Computed values

Crystal & Symmetry & Case & Functional & Magnetic moment [μB per atom] \\
\hline
Rh4Co & I4/m & (110) surface, 12.5 Å film & HISS & 1.53 \\